Calculated properties

formula, symmetry, method, result
CoRhPd₂As₂, "P-4m2, No. 115", DFT (r2SCAN), plasma frequency 2.91 eV; rms Fermi velocity 5.52 ×10⁵ m/s; resistivity times mean free path 32.7 ×10⁻¹⁶ Ω m²; lowest plasma frequency 2.47 eV; highest plasma frequency 3.11 eV; resistivity times mean free path along best axis 29.0 ×10⁻¹⁶ Ω m²
Mn₂TiGa, "P4/mmm, No. 123", DFT (r2SCAN), plasma frequency 3.40 eV; rms Fermi velocity 3.83 ×10⁵ m/s; resistivity times mean free path 17.4 ×10⁻¹⁶ Ω m²; lowest plasma frequency 2.70 eV; highest plasma frequency 4.48 eV; resistivity times mean free path along best axis 10.9 ×10⁻¹⁶ Ω m²
VFe₄Pt₅, "P4/mmm, No. 123", DFT (r2SCAN), plasma frequency 4.90 eV; rms Fermi velocity 4.53 ×10⁵ m/s; resistivity times mean free path 9.99 ×10⁻¹⁶ Ω m²; lowest plasma frequency 2.43 eV; highest plasma frequency 5.75 eV; resistivity times mean free path along best axis 7.20 ×10⁻¹⁶ Ω m²
Sr3Au8Bi, R3m, DFT (r2SCAN), plasma frequency 2.84 eV; rms Fermi velocity 4.72 ×10⁵ m/s; resistivity times mean free path 30.9 ×10⁻¹⁶ Ω m²; lowest plasma frequency 1.75 eV; highest plasma frequency 3.25 eV; resistivity times mean free path along best axis 24.1 ×10⁻¹⁶ Ω m²
MnPd4Al, Cmmm, DFT (r2SCAN), plasma frequency 4.72 eV; rms Fermi velocity 6.78 ×10⁵ m/s; resistivity times mean free path 15.9 ×10⁻¹⁶ Ω m²; lowest plasma frequency 3.81 eV; highest plasma frequency 5.31 eV; resistivity times mean free path along best axis 12.7 ×10⁻¹⁶ Ω m²
CoGa4Al, I4/mcm, DFT (r2SCAN), plasma frequency 2.90 eV; rms Fermi velocity 3.61 ×10⁵ m/s; resistivity times mean free path 22.8 ×10⁻¹⁶ Ω m²; lowest plasma frequency 2.76 eV; highest plasma frequency 3.17 eV; resistivity times mean free path along best axis 19.1 ×10⁻¹⁶ Ω m²
CoRhGaAl, F-43m, DFT (r2SCAN), plasma frequency 4.69 eV; rms Fermi velocity 6.55 ×10⁵ m/s; resistivity times mean free path 15.5 ×10⁻¹⁶ Ω m²
Pt₃Sn₂Ge₂, "C2/m, No. 12", DFT (r2SCAN), plasma frequency 5.29 eV; rms Fermi velocity 8.07 ×10⁵ m/s; resistivity times mean free path 15.1 ×10⁻¹⁶ Ω m²; lowest plasma frequency 4.39 eV; highest plasma frequency 5.95 eV; resistivity times mean free path along best axis 12.6 ×10⁻¹⁶ Ω m²
Ta2NiB2, P4/mbm, DFT (r2SCAN), plasma frequency 3.57 eV; rms Fermi velocity 3.42 ×10⁵ m/s; resistivity times mean free path 14.7 ×10⁻¹⁶ Ω m²; lowest plasma frequency 3.49 eV; highest plasma frequency 3.61 eV; resistivity times mean free path along best axis 14.2 ×10⁻¹⁶ Ω m²
Sr₂Rh₄Sb₃, "Cmce, No. 64", DFT (r2SCAN), plasma frequency 3.00 eV; rms Fermi velocity 3.39 ×10⁵ m/s; resistivity times mean free path 20.5 ×10⁻¹⁶ Ω m²; lowest plasma frequency 2.47 eV; highest plasma frequency 3.43 eV; resistivity times mean free path along best axis 15.6 ×10⁻¹⁶ Ω m²
MgAg2Ga6, P21/c, DFT (r2SCAN), plasma frequency 5.31 eV; rms Fermi velocity 8.14 ×10⁵ m/s; resistivity times mean free path 15.4 ×10⁻¹⁶ Ω m²; lowest plasma frequency 4.59 eV; highest plasma frequency 6.15 eV; resistivity times mean free path along best axis 12.3 ×10⁻¹⁶ Ω m²
MnSbTe₄, "C2/m, No. 12", r2SCAN+rVV10, plasma frequency 4.04 eV; rms Fermi velocity 6.12 ×10⁵ m/s; resistivity times mean free path 19.7 ×10⁻¹⁶ Ω m²; lowest plasma frequency 3.68 eV; highest plasma frequency 4.43 eV; resistivity times mean free path along best axis 16.6 ×10⁻¹⁶ Ω m²